{"formula": "reaction Rh(CH2CHCHCH)(Cp)* → Rh(Cp)* + CH2CHCHCH* on Rh(100)", "xc": "r2SCAN+rVV10//rev-vdW-DF2", "remark": "this method puts whole depositions too far uphill; an adsorbate's ring lies on the surface, and has nearly left its metal", "reaction energy (each species adsorbed separately) [eV]": -0.02}
{"formula": "reaction Ir(C2H4)2(Cp)* + O* → Ir(C2H4)2* + cyclo[CH(O)CHCHCHCH]* on Ir(211)", "xc": "RPBE//rev-vdW-DF2", "remark": "this method puts whole depositions too far uphill; an adsorbate's ring lies on the surface, and has nearly left its metal", "reaction energy (each species adsorbed separately) [eV]": -0.11}
{"formula": "the reaction HfHCpCl* → HfHCl* + (Cp)* on Hf/N-terminated HfN(100)", "xc": "optB88-vdW//rev-vdW-DF2", "remark": "this method puts whole depositions too far uphill", "reaction energy (each species adsorbed separately) [eV]": 0.77}
{"formula": "bond-breaking step SiBr₃CH₃* → SiBr₃* + CH₃* on C54-TiSi₂(131) (a < b < c) terminated in Si/Ti", "xc": "rev-vdW-DF2", "remark": "not checked against measurements", "reaction energy (each species adsorbed separately) [eV]": -1.19}
{"formula": "bixbyite In₂O₃(111) ALD starting surface with 3.4 bridging hydroxyls (OH) per nm²", "case": "reaction O-H* + Ga(NMe2)3 → O-Ga(NMe2)2* + HNMe2 (first ligand exchange), 1.78 nm² supercell", "xc": "RPBE//r2SCAN+rVV10", "remark": "not checked against measurements; the path is probably at a poor site", "reaction energy (from the separated reactants to the separated products) [eV]": -0.59, "reaction energy (from the separated reactants to the adsorbed products, before desorption) [eV]": -0.33}
{"formula": "HCN(ads) → CN(ads) + H(ads) on Mo₃Si(110) (Si termination, Si precoverage 17.7 nm⁻²)", "case": "supercell area of 1.35 nm²", "xc": "optB88-vdW//rev-vdW-DF2", "remark": "not checked against measurements; the surface itself rearranges; the layer rearranges into a lower form than its reference; the search may have missed a lower arrangement of the layer", "reaction energy (each species adsorbed separately) [eV]": 0.34}
{"formula": "the reaction SiCl3I* → SiCl3* + I* on Si/Ti-terminated Ti5Si3(0001)", "xc": "optB88-vdW//rev-vdW-DF2", "remark": "not checked against measurements; the program warned about an electronic state", "reaction energy (each species adsorbed separately) [eV]": -2.41}
{"formula": "elementary step cyclo[CH(O)CH₂CH₂CHCHCH₂CH₂CH]* → 1,5-COD* + O* over Pt(111)", "case": "cod: 1,5-cyclooctadiene", "xc": "rev-vdW-DF2", "remark": "not checked against measurements", "reaction energy (each species adsorbed separately) [eV]": -0.25}
{"formula": "hydroxylated monoclinic HfO2(001), with 7.6 bridging OH per nm²", "case": "reaction O-H* + O-GaMe2* → (O)2GaMe* + CH4 (later ligand exchange; following O-H* + GaMe3 → O-GaMe2* + CH4; the grafted Ga is bonded to two O of the surface), 1.06 nm² cell", "xc": "r2SCAN+rVV10", "remark": "not checked against measurements; may be largely strain", "reaction energy (to the separated products) [eV]": 0.40, "reaction energy (to the adsorbed products, before desorption) [eV]": 0.14, "desorption energy of the gaseous product [eV]": 0.26}
{"formula": "decomposition CH₃CH* → CH₃* + CH* on MoSi₂(110) (tetragonal, Mo/Si-terminated)", "xc": "r2SCAN+rVV10//rev-vdW-DF2", "remark": "not checked against measurements", "reaction energy (each species adsorbed separately) [eV]": -0.60}
{"formula": "hydrogen-terminated silicon (111) with one Si-H bond per top-layer atom", "case": "etch step (*Si)GeH(OH)2 + H(g) → *Si• + GeH2(OH)2(g) (H• breaking the last Ge-Si back bond, from the Ge side), cell area 1.15 nm²", "xc": "r2SCAN+rVV10", "remark": "not checked against measurements", "reaction energy (from the separated reactants to the separated products) [eV]": -0.73, "reaction energy (from the separated reactants to the adsorbed products, before desorption) [eV]": -0.97, "desorption energy of the gaseous product [eV]": 0.23}
{"formula": "amorphous LaAlO3", "case": "reaction Al-O + H2 → Al-H + H-O of one molecule with one Al-O bond, at one 1.76 Å bond picked for a low transition state, with the attacked Al bonded to 4 O, and the leaving O to 1 Al and 3 La at angles of 84°, 123° and 131° to the bond", "xc": "PBE0-D3(BJ) on r2SCAN+rVV10 geometries", "remark": "the same calculation in r2SCAN+rVV10 missed its lab check on reaction energies; a learned potential made the glass; other bonds change too; the search is unsure in glasses with a metal; the attacked bond doesn't fully break", "reaction energy (from the free gas and the empty glass, negative if favourable) [eV]": 0.18}
{"formula": "CH₃CHCH₂(a) → CH₂CHCH₂(a) + H(a) on the Al-terminated (10-11) face of Ni₂Al₃", "xc": "optB88-vdW//rev-vdW-DF2", "remark": "not checked against measurements", "reaction energy (each species adsorbed separately) [eV]": -0.14}
{"formula": "reaction Al(acac)(CH3)2* → Al(acac)(CH3)* + CH3* on Al/Ru-terminated RuAl(110)", "case": "acac: acetylacetonate", "xc": "RPBE//rev-vdW-DF2", "remark": "this method puts whole depositions too far uphill", "reaction energy (each species adsorbed separately) [eV]": -0.01}
{"formula": "dissociation of adsorbed CH₃CH₂I into adsorbed C₂H₅ and I on C₆H₆-precovered Mo(110) (1.7 C₆H₆ per nm²)", "case": "supercell area of 1.75 nm²", "xc": "optB88-vdW//rev-vdW-DF2", "remark": "not checked against measurements", "reaction energy (each species adsorbed separately) [eV]": -1.95}
{"formula": "amorphous HfAl2O5", "case": "reaction Hf-O + HCl → Hf-Cl + H-O of one molecule with one Hf-O bond, at one 2.27 Å bond picked as typical, with the attacked Hf bonded to 7 O, and the leaving O to 3 Al and 1 Hf at angles of 79°, 100° and 125° to the bond", "xc": "r2SCAN on r2SCAN+rVV10 geometries", "remark": "the same calculation in r2SCAN+rVV10 missed its lab check on reaction energies; a learned potential made the glass; other bonds change too; the search is unsure in glasses with a metal; the molecule falls apart with no barrier", "reaction energy (from the free gas and the empty glass, negative if favourable) [eV]": 1.71}